Calculated properties

hydroxylated m-ZrO<sub>2</sub>(-111) slab with 4.5 bridge-bonded OH per nm² of surface, surface Zr atom (bonded to 6 O, and to Cl of the adsorbate; 1.6 Å below the adsorbate-free surface's top heavy atom) beside the adsorbed product of the step O-H* + TaCl5 → O-TaCl4* + HCl, adsorbed at an areal density of 0.75/nm²; r2SCAN+rVV10 (remark: the product may have lower forms); distance from Zr to its nearest bonded O neighbour: 2.00 angstrom; largest bond length d(Zr–O): 2.58 angstrom; Zr–Cl bond length to the adsorbate: 2.68 angstrom